Computed values

Compound  Space group  Case  Functional  Remark  Result
La₄GeTe₃  Cmmm, orthorhombic  Al_Ge, 1 of 4 replaced  rev-vdW-DF2  -  density of states within about 0.4 eV of the Fermi energy 0.445 states/eV per atom
HfTi₅N₅  C2/m, monoclinic  -  vdW-DF-C09  -  density of states within about 0.4 eV of the Fermi energy 0.476 states/eV per atom
Ba₂MgGa₄Al₃  C222, orthorhombic  Pb_Ga (site 3 of 3), 1 of 12 replaced  DFT-LDA  -  density of states within about 0.4 eV of the Fermi energy 0.312 states/eV per atom
Mo₅B₂P  Fmmm, orthorhombic  -  r²SCAN+D3(BJ)  -  density of states within about 0.4 eV of the Fermi energy 0.604 states/eV per atom
Ca₄Ag₁₆BiSb₃  P4̄3m, cubic  -  r2SCAN meta-GGA  -  density of states within about 0.4 eV of the Fermi energy 0.346 states/eV per atom; excess enthalpy over a mechanical mixture of F4̄3m CaAg₄Bi and F4̄3m CaAg₄Sb -0.850 meV atom⁻¹
Pd₇Au₆Sn₃  P4/mmm, tetragonal  Cᵢ (q = 0), supercell of 32 atoms  r2SCAN meta-GGA  -  density of states within about 0.4 eV of the Fermi energy 0.342 states/eV per atom
YRuPdSi₂  I4̄m2, tetragonal  Ga_Si, 1 of 10 replaced  r2SCAN meta-GGA  -  density of states within about 0.4 eV of the Fermi energy 0.416 states/eV per atom
vanadium disilicide  I4/mmm, tetragonal  neutral antisite vanadium on the silicon sublattice, supercell of 27 atoms  DFT (PBEsol)  -  density of states within about 0.4 eV of the Fermi energy 0.490 states/eV per atom
Ru₅CuAl₆  C2/m, monoclinic  -  AM05  -  density of states within about 0.4 eV of the Fermi energy 0.564 states/eV per atom
Y₂Rh₅P₂  P4/mmm, tetragonal  Hᵢ (q = 0), supercell of 36 atoms  r2SCAN meta-GGA  -  density of states within about 0.4 eV of the Fermi energy 0.411 states/eV per atom
Sr₂YS₃  P3̄m1, trigonal  v_S (q = 0) (next to 6 Sr), supercell of 24 atoms  HSE12s+SOC  -  density of states within about 0.4 eV of the Fermi energy 0.252 states/eV per atom
MgY₃Ag₄  P4/mmm, tetragonal  Cu_Ag, 1 of 16 replaced  r2SCAN meta-GGA  -  density of states within about 0.4 eV of the Fermi energy 0.676 states/eV per atom
NaAlSi  P4/nmm, tetragonal  Si_Al (q = 0), supercell of 24 atoms  DFT (PBEsol)  -  density of states within about 0.4 eV of the Fermi energy 0.170 states/eV per atom
HfNi₂Si₂  I4/mmm, tetragonal  Mn_Ni, 1 of 10 replaced  r2SCAN meta-GGA  -  density of states within about 0.4 eV of the Fermi energy 0.508 states/eV per atom
Pt3Ag5  P4/mmm  neutral Ag vacancy (site 1 of 3), 32-atom cell  r2SCAN meta-GGA  doubtful  density of states within about 0.4 eV of the Fermi energy 0.707 states/eV per atom
Hf3SSe3Te2  P3m1  Cl substituting for S, 1 in 4  HSE06+D3(BJ)  -  density of states within about 0.4 eV of the Fermi energy 0.200 states/eV per atom
PdZn₇  Fm3̄m, cubic  -  DFT-LDA  -  density of states within about 0.4 eV of the Fermi energy 0.256 states/eV per atom
L12 Pt3Ag  Pm-3m  Ca substituting for Ag, 1 in 8  r2SCAN meta-GGA  -  density of states within about 0.4 eV of the Fermi energy 0.798 states/eV per atom
BaSr₃Zn₂  P4mm, tetragonal  -  r²SCAN+SOC  -  density of states within about 0.4 eV of the Fermi energy 0.870 states/eV per atom
Hf₄ZrCN₄  I4mm, tetragonal  -  TM  doubtful  density of states within about 0.4 eV of the Fermi energy 0.262 states/eV per atom
Ca2Pd3AuSi4  P-4m2  -  DFT-LDA  -  density of states within about 0.4 eV of the Fermi energy 0.476 states/eV per atom
Nb₅Te₄  I4/m, tetragonal  Ta_Nb (12-fold site), 1 of 15 replaced  r²SCAN+SOC  -  density of states within about 0.4 eV of the Fermi energy 0.601 states/eV per atom
Hf₂MoFe₃  R3̄m, rhombohedral  -  optPBE-vdW  not the ground state  density of states within about 0.4 eV of the Fermi energy 1.138 states/eV per atom; spin polarisation of the electronic states near the Fermi level -8.14 %; largest on-site spin moment 1.500 μ_B
HgPbTe₂  P4/mmm, tetragonal  -  r2SCAN meta-GGA  doubtful  density of states within about 0.4 eV of the Fermi energy 0.452 states/eV per atom